Simulation summary

LDA predicts that MoNbSe3Te in P3m1, #156 (-1% (0001) biaxial strain) has a mean density of states in a window of roughly ±0.2 eV centred on E_F of 0.518 states/eV per atom.
PET-OMat-S (machine-learned potential) gives ordered In0.2Ga0.4Al0.4Sb in R3m, #160 a lowest zone-centre optic mode frequency (negative when imaginary) of 27.74 1/cm, an isotropic average of the lattice thermal conductivity tensor at 300 K of 10.89 W/m-K, a lattice thermal conductivity perpendicular to the c axis at 300 K of 12.46 W/m-K, a c-axis component of the lattice thermal conductivity tensor at 300 K of 7.747 W/m-K and an average lattice thermal conductivity of the isotopically pure crystal at 300 K of 11.00 W/m-K.
PBEsol gives GeO4V in I-4, #82 ([001] axis strained uniaxially by -2%) a mean density of states in a window of roughly ±0.2 eV centred on E_F of 0.459 states/eV per atom, a spin polarization P close to the Fermi level of 99.97 %, a largest local spin magnetic moment μ_spin of 0.738 μ_B, a ΔE vs. the undeformed cell of 0.912 meV per atom and a uniaxial stress (+ tensile, − compressive) of -0.664 GPa.
BEEF-vdW gives ordered Sn0.5Ge2.5N4 in F-43m, #216 (+1.6% (001) biaxial strain) a calculated min. direct gap of 1.115 eV.